Calculated properties

formula & case & functional & remark & QCC C_Q for In-115 [MHz] \\
\hline
InGaZnO4 in a low-density amorphous state at 4.75 g/cm³ & In atom (bonded to 5 O; 2.74 Å from the defect) at interstitial H (charge -1; as a hydroxyl; nearest metals Ga at 2.4 Å, Zn at 2.7 Å, In at 2.7 Å, In at 2.9 Å and Ga at 2.9 Å) & LAK on r2SCAN geometries & such values missed their lab check, which had only other elements; a learned potential made the glass; it may ionize in a larger cell; metals trap two of the electrons, and in HSE06 such forms are almost never as stable as charge +1 & 289 \\